Calculated properties

Task: estimate the HSE06 on r2SCAN geometries result for an O atom (bonded to 2 In and 1 Ga; 2.61 Å from the defect) at an O vacancy holding one H (charge -1; as H on metal; the missing O was bonded to 4 In; nearest metals In at 1.8 Å, In at 1.9 Å, In at 2.1 Å, In at 2.8 Å and Ga at 3.7 Å) in amorphous In-Ga-Zn oxide (In:Ga:Zn = 5:1:3) (remark: such values missed their lab check; a learned potential made the glass; it may ionize in a larger cell; metals trap two of the electrons, and in HSE06 such forms are almost never as stable as charge +1).
Answer: oxygen-17 quadrupolar coupling C_Q 5.91 MHz

Q: What does r2SCAN on HSE06 geometries give for the (Ti_Zr + Si_Zr) complex in monoclinic zirconia (charge -1, spin 1/2, about C1 symmetry, nucleus: Ti with 7 O at 2.01 to 2.37 Å and 1 Si at 2.84 Å, part of the defect and with the most spin) (remark: transition-metal guests' couplings missed their lab check; much of the isotropic part may be the PAW potential's error; the orbital term is left out, and may be large; in a test radical the isotropic part was over 25% off the all-electron value)?
A: The A_iso(⁴⁷Ti) is 25.3 MHz.

Task: estimate the ωB97M-V/SMD//B3LYP-D4 result for the aqueous-phase reaction between HOCl and SiH(OH)2(GeH3) forming HCl and SiH(OH)2(OGeH3) (un-ionized molecules at 1 M in pure water, without explicit solvation) (remark: checked against only a few measurements).
Answer: Gibbs free energy change for the reaction at 25 °C -390.0 kJ mol⁻¹ and change in electronic energy on reaction -393.7 kJ mol⁻¹

Q: What does DD-PBE0 on HSE06 geometries give for the (Li_Zn + Ga_Zn) complex in InGaZnO4 (IGZO) (No. 10) (Ga and Zn ordered in rows, charge +1, spin 1/2, about C1 symmetry, nucleus: Zn with 4 O at 1.96 to 2.04 Å, 2.04 Å from the atom with the most spin) (remark: the isotropic part lacks core polarization)?
A: The isotropic hyperfine coupling constant of ⁶⁷Zn is -13.5 MHz and the axial component (A∥ − A_iso)/2 of the ⁶⁷Zn hyperfine tensor is -0.72 MHz.

Task: estimate the r2SCAN-D4//ωB97X-D3(BJ) result for the gas-phase ligand exchange MoOCl3 + (CH3)3CNH2 → MoO((CH3)3CNH)Cl2 + HCl (remark: the same calculation in ωB97M-V missed its lab check on transition metals' reaction enthalpies).
Answer: ΔH_r(T = 298 K) 6.6 kJ mol⁻¹

Q: What does r2SCAN give for polar Pca2₁ Hf0.25Zr0.75O2 containing Sr on 3.12% of cation sites together with compensating O-site vacancies on 1.56% of O sites (unstressed, one Zr24Hf7SrO63 SQS, +P to −P along the lowest unconstrained path located, 32 f.u. switched) (remark: not checked against measurements)?
A: The polarization reversal barrier is 33.0 meV per formula unit.

Q: What does PBEsol give for NaCl-type AlN with 12.5% Li and 12.5% P substitution on the cation sublattice (no applied stress, one SQS realization with cell contents Al36Li6P6N48) (remark: the same calculation in r2SCAN+rVV10 missed its lab check)?
A: The energy referenced to the wurtzite polymorph is 112.5 meV per formula unit.

Q: What does rev-vdW-DF2 give for the reaction Si2Cl6* → 2 SiCl3* on Co/Si-terminated CoSi(100) precovered with 20.5 Co per nm² (slab cell with a surface area of 1.17 nm²) (remark: this method missed its lab check on clean surfaces' barriers; the path may rise further; only an estimate, as no saddle converged; further bonds break past the saddle)?
A: The transition-state energy referenced to the vapor-phase reactant is -0.93 eV.

Task: estimate the r2SCAN result for an unsupported 2.9-nm-thick nanosheet with (10-11) faces, made of Ti (titanium) (No. 194) (N = 26 atomic layers, both surfaces ending in Ti, truncated 0.37 Å above the next plane, T = 300 K, J ∥ [1-210], atomic-sphere-projected weights) (remark: magnetic here, unlike the bulk, perhaps spuriously; functionals differ widely on its moments).
Answer: proportion of the total ballistic conductance G_bal in atomic plane 7, counting from the top 4.0 %, proportion of the total ballistic conductance G_bal in atomic plane 8, counting from the top 4.0 %, proportion of the total ballistic conductance G_bal in atomic plane 9, counting from the top 4.2 %, proportion of the total ballistic conductance G_bal in atomic plane 10, counting from the top 4.1 %, proportion of the total ballistic conductance G_bal in atomic plane 11, counting from the top 4.1 % and proportion of the total ballistic conductance G_bal in atomic plane 12, counting from the top 4.1 %

Task: estimate the HISS result for a near-interface N–H complex (N on the Si site) in HfO2/Si(001) (2.1 Å deep in Si, interface 1, top HfO2/Si(001) interface) (remark: one site in one model; includes a wider rearrangement of the stack; not checked against measurements).
Answer: energy required to remove the H atom to a free neutral atom at fixed defect charge 0 3.22 eV, E_b vs. free H atom (E_F at Si midgap, positive if bound) 3.22 eV and binding energy referenced to a single H atom in vacuum (n-type limit with E_F at the Si CBM, positive for exothermic binding) 2.84 eV

Q: What does r2SCAN+rVV10//rev-vdW-DF2 give for the dissociation of adsorbed N(CH3)2 into adsorbed CH3NCH2 and H on the N-covered, Si-terminated Mo3Si(110) surface (14.8 N nm⁻²) (slab cell with a surface area of 1.35 nm²) (remark: the same calculation in rev-vdW-DF2 missed its lab check on clean surfaces' barriers; the surface itself rearranges; the layer rearranges into a lower form than its reference; the layer has a lower arrangement that the search missed; counts from the reactant's rearranged layer; may include a further rebuilding of the surface)?
A: The forward activation barrier from the adsorbed reactant is 1.23 eV.

Task: estimate the LAK with a full core hole on r2SCAN geometries result for an O atom (neighbours Ga at 1.83 Å (which has 4 O), Ga at 1.93 Å (4 O), Ga at 1.94 Å (5 O)) in indium gallium oxide (amorphous, 1 In per 2 Ga) (melt-quench model no. 6, without defects, 1 eV smearing, energy calibration from the experimental ZnO peak position) (remark: such values missed their lab check; a learned potential made the glass).
Answer: O K-edge XANES onset energy at σ = 0.25 Mb 532.96 eV, centre of gravity of the oxygen K-edge X-ray absorption spectrum over 528–548 eV 538.52 eV, energy position of peak 1 of 3 in the O K-edge X-ray absorption near-edge structure 535.1 eV, O K-edge absorption peak energy (2nd of 3 peaks) 538.0 eV and O K-edge photoabsorption peak location (no. 3 of 3) 546.0 eV

Q: What does harmonic transition-state theory on optB88-vdW//rev-vdW-DF2 give for the reaction SiH3CH3* → CH3* + SiH3* on Ni/Si-terminated NiSi(111) precovered with 0.6 iPr-dad per nm² (1.54 nm² cell, iPr-dad: 1,4-diisopropyl-1,4-diazabutadiene) (remark: the same calculation in rev-vdW-DF2 missed its lab check on clean surfaces' barriers; an adsorbed state may be short-lived; a lower path, on which other bonds change too, may exist)?
A: The log10 k_fwd (s⁻¹) at 200 °C is -7.0, the log10 k_fwd (s⁻¹) at 300 °C is -3.8 and the log10 k_fwd (s⁻¹) at 400 °C is -1.5.

Q: What does r2SCAN+rVV10 give for perovskite SrZrO3 with 1 Bi for Sr and 1 Li for Sr in 8 formula units (lowest arrangement found, stress-free, space group Pm) (remark: not checked against measurements; another form of the cell is lower in this method)?
A: The average Zr–ligand bond length is 2.099 Å, the min. Zr bond length is 2.029 Å, the Zr effective coordination number is 6, the largest deviation of Zr from its ideal lattice site is 0.10 Å and the largest deviation of O from its ideal lattice site is 0.65 Å.

Task: estimate the ωB97X-D3(BJ) result for the product complex of the gas-phase silylation InF3 + SiHCl3 → In(SiCl3)F2 + HF (singlet).
Answer: H–F distance (bond formed in the reaction) 0.99 Å and Mayer bond order of the new H–F bond made by the reaction 0.76

Q: What does PBEsol give for a single Nb adatom on Pt(111) (unreacted with the surface) (remark: the same calculation in r2SCAN+rVV10 missed its lab check; the program warned about an electronic state)?
A: The adatom adsorption energy vs. free atom, sign chosen so that positive means bound is 7.63 eV.